Simulation summary

Compound  Space group  Method  Shortest distance from Mg to its first shell of neighbours [Å]  Longest distance from Mg to its first shell of neighbours [Å]
ordered Mg₀.₅Cd₀.₅Se₀.₇₅Te₀.₂₅  Cm, no. 8  DFT (PBE)  2.593  2.803
clinoenstatite (MgSiO3)  P21/c  DFT (PBE)  2.005  2.507